Computed values

ML HfS2 atop polar ML CuGaP2Se6, √3×√3 on 1×1, 30° rotation, polar layer bearing the strain, dipole-toward-HfS2 state minus dipole-away-from-HfS2 state by rev-vdW-DF2 (remark: not checked against measurements) → electrostatic potential step change, top minus bottom vacuum 0.572 V, VBO change (HfS2 edge minus polar-layer edge) -0.250 eV, Δ[E_CBM(HfS2) − E_CBM(polar layer)] -0.298 eV, relative electrostatic potential shift ΔV_avg (HfS2 atomic-site average minus polar-layer atomic-site average) 0.260 V
monolayer WSe2 on a polar monolayer of α-In2Se3-type Ga2Se3, 2×2 on √3×√3 cells, rotated by 30°, the polar layer strained to fit, as the polar layer's dipole switches from away from WSe2 to toward it by rev-vdW-DF2 (remark: not checked against measurements) → electrostatic potential step change, top minus bottom vacuum 2.037 V
monolayer PtS2 on a polar monolayer of α-In2Se3-type Ga2Te3, 2×2 on √3×√3 cells, rotated by 30°, the polar layer strained to fit, as the polar layer's dipole switches from away from PtS2 to toward it by optB86b-vdW (remark: not checked against measurements; rough, as the gap is nearly or fully closed) → electrostatic potential step change, top minus bottom vacuum 1.356 V, relative electrostatic potential shift ΔV_avg (PtS2 atomic-site average minus polar-layer atomic-site average) 0.623 V
1L-Bi2Se3 on polar 1L α-In2Se3, 1×1 stacked on 1×1, lattice mismatch accommodated by straining the polar layer, when its dipole moment, initially directed away from Bi2Se3, is reversed by r²SCAN+rVV10 (remark: not checked against measurements) → electrostatic potential step change, top minus bottom vacuum 2.510 V